First-principles data

RPBE gives grain boundary diffusion of F along the Σ5 (210)[001] symmetric tilt grain boundary in fcc Rh (remark: the same calculation in r2SCAN missed its lab check) a segregation energy relative to the most stable site in bulk Rh (negative = favourable) of -1.23 eV.